{"formula": "4-atom Fe nanocluster on a single-layer 1T-HfS₂ nanosheet", "case": "most stable configuration found, no reaction with the surface", "xc": "rev-vdW-DF2", "remark": "the same calculation in r2SCAN+rVV10 missed its lab check; rests on an intact structure that is metastable against reacting with the surface", "fragmentation energy, N → 2 + 2 atoms, both fragments adsorbed [eV]": 0.80}